{"compound": "Dy4O5S", "space_group": "P-3m1", "method": "DFT (r2SCAN)", "high-frequency dielectric constant ε∞ used in the polaron model": 4.52, "static dielectric constant used in the polaron calculation": 16.2, "average energy of the polar LO modes [meV]": 60}